Within GGA-PBEsol, Na2Se4SiZn (space group I-4) (external pressure of 2 GPa) is found to have a volume of 23.3 Å³/atom.
Al4CoRh2 (space group P4/mmm) was studied in GGA-PBEsol, where its bulk modulus equals 167 GPa.